Simulation summary

| crystal | symmetry | system | functional | remark | result |
|---|---|---|---|---|---|
| zinc-blende SiGe | F-43m | vacancy of Si next to interstitial H, an ordered alloy, charge 0, spin 1/2, about Cs symmetry, nucleus: Si with 4 Ge at 2.40 Å, 6.05 Å from the atom with the most spin | DFT-HSE06 | the isotropic part lacks core polarization | isotropic hyperfine interaction with the ²⁹Si nucleus -11.6 MHz; b(²⁹Si) (A∥ = a + 2b) -2.13 MHz |
| amorphous In-Ga-Zn oxide (In:Ga:Zn = 1:1:4) | - | O atom (bonded to 1 In and 3 Zn; 3.76 Å from the defect) at an O vacancy holding two H (charge +2; as one H on metal and a hydroxyl; the missing O was bonded to 1 Ga and 2 Zn; nearest metals Ga at 1.8 Å, Zn at 1.9 Å, Zn at 2.9 Å, Ga at 3.3 Å and Zn at 3.4 Å) | HSE06 on r²SCAN geometries | such values missed their lab check; a learned potential made the glass | ¹⁷O QCC (C_Q) 1.75 MHz |
| SiTa2 | I4/mcm | C on the Si site (CSi) | DFT-r2SCAN | not checked against measurements | E_f − E_f,min for C sites, Ta-rich limit bounded by zero native defect formation energy 0.00 eV; E_f − E_f,min for C sites, Si-rich limit bounded by zero native defect formation energy 1.43 eV; formation energy relative to the most stable C site, at the midpoint of the chemical potential range 0.00 eV |
| GaN(10-10), with one NH2 on each top Ga and one H on each top N | - | band of the antisymmetric N-H stretch of weakly hydrogen-bonded NH2 bonded to Ga (6 modes per cell), 1.0 nm² cell | r²SCAN+rVV10 | - | intensity-weighted average harmonic wavenumber 3512 1/cm; harmonic freq. (deuterated, H → D) 2581 1/cm |
| two-atom system of uncharged Li and Au in free space | - | most stable electronic state found, E = 0 for the dissociated atoms | scalar-relativistic r²SCAN | not checked against measurements | pair interaction energy at an interatomic distance of 1.5 Å 1.387 eV; pair interaction energy at an interatomic distance of 1.6 Å -0.200 eV; pair interaction energy at an interatomic distance of 1.8 Å -2.026 eV |
| low quartz (O2Si) | - | pair made of F on the O site and Sn on the Si site (FO–SnSi), net charge +1 e | DFT-r2SCAN | such values missed their lab check | initial-state shift in O 1s core-electron binding energy (ΔCEBE) from its perfect-crystal value, for a single atom 2.0 Å from the defect center 1.29 eV; oxygen 1s initial-state core-level shift (CLS) in binding energy with respect to the pristine crystal, for the one atom with the lower value among 2 inequivalent types 2.1 Å from the center of the defect 1.17 eV; initial-state O 1s core-level binding energy shift relative to the pristine crystal for an atom 2.1 Å from the defect center (higher value of 2 inequivalent site types at that distance) 1.28 eV; initial-state shift in Si 2p core-electron binding energy (ΔCEBE) from its perfect-crystal value, for a single atom 2.9 Å from the defect center 1.00 eV; silicon 2p initial-state core-level shift (CLS) in binding energy with respect to the pristine crystal, for the one atom with the lower value among 2 inequivalent types 3.3 Å from the center of the defect 0.64 eV; initial-state Si 2p core-level binding energy shift relative to the pristine crystal for an atom 3.3 Å from the defect center (higher value of 2 inequivalent site types at that distance) 0.77 eV |
| gas-phase silylation Ti(N(CH3)2)2Cl2 + SiH4 → Ti(N(CH3)2)2(SiH3)Cl + HCl | - | - | transition-state theory with Eckart tunneling on PW6B95-D3(BJ)//ωB97X-D3(BJ) | not checked against measurements | log10 rate constant (cm3 molecule-1 s-1, 100 °C, high-P limit) -40.0; log10 rate constant (cm3 molecule-1 s-1, 200 °C, high-P limit) -34.4; log10 rate constant (cm3 molecule-1 s-1, 300 °C, high-P limit) -30.7; log10 rate constant (cm3 molecule-1 s-1, 400 °C, high-P limit) -28.1 |
| Al-terminated RuAl(100) with one Al atom in the surface plane replaced by Ge | - | - | RPBE on rescaled rev-vdW-DF2 geometries | the same calculation in rev-vdW-DF2 missed its lab check on pure metals | substitution energy of Ge for Al relative to bulk Ge and bulk Al 0.55 eV; E_segr from a like site at 5.8 Å depth to this site (negative if exothermic) -0.01 eV |